## P substituting for Co at the Σ3 (112)[1-10] symmetric tilt grain boundary in fluorite CoSi2, 0.96 solute atoms per nm²
DFT (PBEsol) results
remark: not checked against measurements
energy of segregation from the same kind of site in bulk CoSi2 to the most stable site (negative if bound): -0.59 eV